Computed values

When ordered Mg₀.₂Zn₀.₈Se₀.₄Te₀.₆ (space group I4̄m2) is calculated with SevenNet-l3i5 (machine-learned potential), the volume is 28 Å^3/atom.
We ran HSE12s+SOC on PtAgZn6 (space group P-6m2) and found that its volume is 15 Å^3/atom.
We ran optB86b-vdW on Nb₅Mo (space group Cmmm) and found that its volume is 18 Å^3/atom.
We ran HSE12s on B2 cobalt monosilicide (under uniaxial strain of -0.5% in the [001] direction) and found that its volume is 10 Å^3/atom.
When NbIr2Pt (space group P4/mmm) is calculated with DFT (PBEsol), the volume is 15 Å^3/atom.
When MgAlGaSnAs4 (space group I-4) (at 3 GPa) is calculated with MACE-MPA-0 (machine-learned potential), the volume is 25 Å^3/atom.
We ran rVV10 on MgMnSi (space group P4/nmm) (remark: not the ground state) and found that its volume is 16 Å^3/atom.
When YRu2Zn2C (space group P4/mmm) is calculated with r2SCAN meta-GGA, the volume is 15 Å^3/atom.